1. orthorhombic InZn3 [#25]: LDA (VWN) density of states within about 0.2 eV of the Fermi level 0.342 states/eV per atom, mean Fermi velocity 11.36 10⁵ m/s
2. HgZn3S2Se2 [Pmm2]: PET-MAD-S 1.6+D3(BJ) (machine-learned potential) lowest optical phonon at the zone centre (negative if imaginary) 20.06 cm⁻¹
3. rhombohedral Mg2SnGeO6 [#146]: DFT (PBE) density 5.173 g/cm³, mean distance to the nearest neighbour 1.974 Å, lattice constant a 5.181 Å, lattice constant c 13.92 Å, mean distance from the Sn site to its 6 nearest neighbours 2.111 Å
4. Zr3CN [R-3]: DFT (PBEsol) (remark: without LO-TO splitting) highest zone-center phonon 574 cm⁻¹
5. tetragonal Sr2NbSnO6 [#123]: DFT (r2SCAN) theoretical band gap 0.00 eV
6. CaGa2H2 [P-3m1]: WC (remark: doubtful: it includes the strain energy of another functional's geometry) formation energy -0.37 eV per atom
7. rhombohedral Rb2LiLuCl6 [#166]: WC lowest optical phonon at the zone centre (negative if imaginary) -32.34 cm⁻¹
8. monoclinic ZrTi3Si3Ge [#6]: DFT (PBE) density of states within about 0.2 eV of the Fermi level 0.380 states/eV per atom
9. NaTl-type lithium aluminide, -0.75% biaxial strain in the (001) plane: DFT (LDA) density of states within about 0.2 eV of the Fermi level 0.180 states/eV per atom, mean Fermi velocity 5.403 10⁵ m/s
10. orthorhombic CrMnSb2 [#58]: DFT (PBEsol) density 7.670 g/cm³, mean distance to the nearest neighbour 2.677 Å, lattice constant a 5.545 Å, lattice constant b 6.884 Å, lattice constant c 3.976 Å, mean distance from the Sb site to its 6 nearest neighbours 2.681 Å
11. trigonal HfPt2Se6 [#164], +1% uniaxial strain along [1-100]: PBE+D3(BJ) density of states within about 0.2 eV of the Fermi level 0.132 states/eV per atom, energy relative to the unstrained cell 0.803 meV/atom, uniaxial stress, positive in tension 1.207 GPa
12. orthorhombic In5Sb4As [#44]: DFT (PBE) theoretical band gap 0.00 eV
13. monoclinic HfTa3O8 [#12]: DFT (PBE) density of states within about 0.4 eV of the Fermi level 0.448 states/eV per atom
14. tetragonal CeCo2Ga2 [#139]: DFT (LDA) density of states within about 0.2 eV of the Fermi level 1.200 states/eV per atom
15. L12 La3In [#221], -2% biaxial strain in the (110) plane: MACE-MPA-0 (machine-learned potential) energy relative to the unstrained cell 6.514 meV/atom, mean in-plane stress, positive in tension -1.637 GPa
16. monoclinic MnSO3F [#14]: PBE+U largest spin moment on one atom 4.540 μB